Computed values

HSE06 predicts that a (1 0 0)-oriented surface of AgCu2Al in Pmmn (8.6 Å thick film) has a theoretical bandgap energy of 0.00 eV.
HSE06 gives the (010) surface of BaSbAs in P21/m (10.7 Å film) a theoretical bandgap energy of 0.00 eV.
HSE06 gives CsSnF2Br in Cm a theoretical bandgap energy of 3.80 eV.
r2SCAN+rVV10 predicts that SnGe5 in P21/m has a theoretical bandgap energy of 0.00 eV.
HSE12 gives VS2H in R3m a theoretical bandgap energy of 1.72 eV.
HSE06 predicts that a (1 0 0)-oriented surface of TiVO4 in I41md (9.7 Å thick film) (remark: doubtful) has a theoretical bandgap energy of 0.36 eV.
HSE06 gives a (1 1 0)-oriented surface of Rh2NiSn in Fm-3m (4.3 Å thick film) a theoretical bandgap energy of 0.00 eV.
HSE06 gives a (110)-cut slab of ThAu2In (around 12 angstroms thick, outermost gold swapped out for silver) a theoretical bandgap energy of 0.00 eV.
HSE06 gives a (11-20)-oriented surface of Ni2Cu2Al3 in R3m (4.0 Å thick film) a theoretical bandgap energy of 0.00 eV.
HISS predicts that Bi2SO6 in C2/c has a theoretical bandgap energy of 4.71 eV.
B3LYP predicts that Ag2SiSTe2 in Cmc21 has a theoretical bandgap energy of 1.72 eV.
HISS gives NpSi in Cmcm a theoretical bandgap energy of 0.00 eV.
HISS predicts that a (10-10)-oriented surface of Mg3Y3Cu2Ga in P-62m (6.4 Å thick film) has a theoretical bandgap energy of 0.00 eV.
HSE06 gives Mg2MnI3Br3 in P1 a theoretical bandgap energy of 3.95 eV.
HSE06 gives Co2Fe in I4/mcm a theoretical bandgap energy of 0.00 eV.
PBEsol predicts that the (100) surface of LaZnRhGe2 in I-4m2 (6.2 Å film) has a theoretical bandgap energy of 0.00 eV.